First-principles data

* Zn3Ir2Ni8Sr6NaSi2 (No. 11): r2SCAN+rVV10 theoretical density 5.76 g cm⁻³, ΔE vs. competing phases 44 meV per atom, cohesive energy Ec 3.99 eV atom⁻¹, density of states at the Fermi level 0.52 per eV per atom
* CeGe7O16 (No. 1): DFT-r2SCAN E_form -1.92 eV atom⁻¹
* CsLiGa2Te2Se2 (P2): r2SCAN+rVV10 E_form -0.86 eV atom⁻¹
* HgBaSe (No. 129): DD-r2SCANH with spin-orbit coupling calculated electronic band gap 0.57 eV
* Mg8Bi2O11 (No. 4): r2SCAN+U G 74 GPa, tensile modulus 178 GPa
* Pd3Y5 (10-12) (No. 193): DFT-r2SCAN vacuum work function 3.17 eV
* Cd3LaPSe3 (No. 160): DD-r2SCANH with spin-orbit coupling energy by which the lowest direct gap exceeds the band gap with the DD-r2SCANH functional 0.00 eV
* Ag2Ru2O7 (Imma): DFT-r2SCAN E_form -0.73 eV atom⁻¹
* MgCN2 (R-3m): a calculation of effective masses (r2SCAN on HSE06's structure, without spin-orbit coupling) electron density-of-states effective mass 2.23 m₀, hole DOS mass 3.29 m₀, ⟨mh*⟩ 1.59 m₀, minimum energy separation to the next conduction band for states near the CBM 3.02 eV, effective electron mass mn* in the direction of lowest mass 0.76 m₀, effective electron mass mn* in the direction of largest mass 1.08 m₀
* CuBiBr4 (110) (No. 88): DFT-r2SCAN E_surf 0.12 J/m2
* TiCaSrO4 (No. 129): DFT-r2SCAN calculated Eg^dir 2.62 eV
* AlGeTe (0001) (No. 164): r2SCAN+rVV10 E_surf 0.12 J/m2
* LiYMgN2 (P3m1): DFT-HSE06 calculated electronic band gap 3.21 eV
* TaSr2Na3O6 (No. 70): DFT-r2SCAN E_form -2.65 eV atom⁻¹
* Ga9Ge2BiAs6 (100) (No. 5): DFT-r2SCAN (remark: on the GaAs side of (100), O next to Ga, H to As) dissociative adsorption barrier of gas-phase H2O (r2SCAN) 0.07 eV, energy barrier for H2O dissociation from the molecularly adsorbed state (r²SCAN) 0.89 eV, ETS for H2O dissociation in r2SCAN 0.07 eV, dissociative chemisorption energy of H2O with fragments on neighbouring sites at the r²SCAN level -0.48 eV
* CuP15 (P21/m), (001) surface: DFT-r2SCAN VBM depth below vacuum 5.65 eV
* Cs2TeI6 (No. 225): DFT-r2SCAN G 6 GPa, tensile modulus 14 GPa
* Zn3Pt (No. 8): DFT-r2SCAN theoretical density 11.31 g cm⁻³, ΔE vs. competing phases 13 meV per atom, cohesive energy Ec 2.95 eV atom⁻¹, density of states at the Fermi level 0.27 per eV per atom
* AlLaSrBaO5 (No. 46): an estimate of Ce³⁺'s light (r2SCAN+U ΔSCF and a learned potential's force constants, scaled to measurement) est. Ce(III) 5d-to-4f transition energy in emission 2.53 eV
* NaBi15O8F32 (P1): r2SCAN+rVV10 magnetic moment 0.00 μB per atom
* Y2AgAlO5 (P-6m2): evGW0 calculated electronic band gap 5.08 eV
* MoBiCaNaO6 (10-1) (No. 4): DFT-r2SCAN E_surf 0.41 J/m2
* AlGaYGdO6 (No. 2): DFT-HSE06 (remark: the magnetic order is undecided) magnetic moment 0.00 μB per atom
* TcW3Si8 (No. 123): DFT-r2SCAN volume 13.3 Å^3/atom
* AlGa7Li5NaSb2Te12 (No. 1): DFT-r2SCAN theoretical density 4.65 g cm⁻³, ΔE vs. competing phases 28 meV per atom, cohesive energy Ec 2.97 eV atom⁻¹
* Fe3Ge (Pm-3m): DFT-r2SCAN magnetic moment 1.95 μB per atom; vs experimental value: saturation moment per atom = 1.65 μB (cubic L1_2 (ε1), 0 K)
* Ti9Zn2CdHgN8 (No. 156): DFT-r2SCAN E_form -1.51 eV atom⁻¹
* ReLu2Si3 (No. 194): DFT-r2SCAN theoretical density 10.37 g cm⁻³, ΔE vs. competing phases 104 meV per atom, cohesive energy Ec 5.59 eV atom⁻¹, density of states at the Fermi level 0.50 per eV per atom
* ErCa3LiO5 (No. 82): DFT-r2SCAN (remark: 4f levels left out) calculated electronic band gap 4.30 eV
* Hf6BaRbN9 (No. 5), He interstitial defect: DFT-r2SCAN He–host binding energy for a single guest atom -0.12 eV, ΔV_rel(He_i) 0.6 Å^3, total magnetic moment of the cell with one extra He atom relative to the pristine cell 0.00 μ_B
* Sc15HfIrSi15O56 (C2): DFT-r2SCAN magnetic moment 0.00 μB per atom
* WLi2O4 (No. 148): DFT-HSE06 calculated electronic band gap 6.77 eV; vs experimental value: optical gap = 4.1 eV (direct allowed Tauc fit, UV-Vis Kubelka-Munk Tauc plot)